Calculated properties

BaCu2Ge2 (space group P4/nmm) by r2SCAN meta-GGA → plasma energy ħω_p 5.02 eV, RMS Fermi velocity 6.55 ×10⁵ m/s, electrical resistivity times electron MFP 13.1 ×10⁻¹⁶ Ω m², ω_p,min 3.38 eV, largest principal plasma frequency 5.67 eV, resistivity × MFP along the best axis 10.4 ×10⁻¹⁶ Ω m²
ThSF2 (space group Pmmn) by HSE06 hybrid DFT → calculated E_g^dir 4.01 eV, calculated band-gap energy (incl. SOC) 4.04 eV, calculated direct gap E_g,dir with spin-orbit coupling included 4.04 eV
Ni2MnSe3 (space group P21/m) by r2SCAN+rVV10 → nickel 3d density of states at the Fermi energy per eV per nickel atom 0.76, manganese 3d density of states at the Fermi energy per eV per manganese atom 0.25, selenium 4p density of states at the Fermi energy per eV per selenium atom 0.41
Fe2Co3Pt2 (space group C2/m) by r2SCAN meta-GGA → NN Fe–Co separation 2.52 angstrom, shortest Co–Co bond length 2.53 angstrom, NN Fe–Pt separation 2.55 angstrom
BaSr2TeO6 (space group P21/c) by r2SCAN meta-GGA → conduction-band effective mass 0.51 m_0
Mg2PuIrO8 (space group Cmmm) by r2SCAN shifted to the HSE06 gap → index of refraction along a at a wavelength of 589 nm 3.20, n_b(589 nm) 2.20, refractive index n_c at 589 nm 2.61
NiP3O9 (space group P-1) by r2SCAN+U → principal component of the electric field gradient at the nickel site 2.13 ×10²¹ V/m², EFG asymmetry (Ni) 0.93, absolute value of eQV_zz/h at the nickel nucleus 8.34 MHz, highest zero-field quadrupole resonance frequency of the Ni nuclei 4.73 MHz
SrCo2Ga (space group P63/mmc) by r2SCAN meta-GGA → worst-axis ρ_0λ 346 ×10⁻¹⁶ Ω m²